Calculations on Na2Ba6Cr2Ru2O17 in P63/mmc with r2SCAN shifted to the HSE06 gap yield a calculated optical absorption onset relative to Eg of 0.06 eV, a photon energy hν at the 10 per micron onset of direct absorption of 2.72 eV, a linear absorption coefficient (direct transitions, 589 nm) of 0.00 per μm and a η_max of an ideal 0.5 μm thick solar cell (direct transitions only) of 11.4 %.